Simulation summary

cyclo[C(CH2CH3)CH2CH2CH2CH2CH2] adsorbed on Ru(10-11) | rev-vdW-DF2 | Bader net charge Q_ads -0.08 e | work function change upon adsorption at one adsorbate per 0.93 nm² -1.40 eV | highest harmonic wavenumber of the adsorbate 3008 cm^-1